Calculated properties

tetragonal Ag2GeS4Zn in I-42m
functional: DFT-r2SCAN
clamped-ion permittivity ε∞ computed with the r2SCAN functional: 6.57

monoclinic sodium bismuth sulfide in C2/c
functional: G0W0 from r²SCAN (with r²SCAN's spin-orbit coupling added)
theoretical G0W0+SOC direct band gap: 0.91 eV
theoretical energy difference between the lowest direct and fundamental quasiparticle gaps (G₀W₀ including spin–orbit coupling): 0.00 eV

rhombohedral lithium nitrate in R-3c, (10-14)-oriented surface
functional: DFT-r2SCAN
E_surf: 0.21 J m⁻²

orthorhombic CuGe2O5 in Pnma
functional: DFT-HSE06
theoretical smallest direct gap: 4.35 eV
mass per unit volume: 4.44 g/cc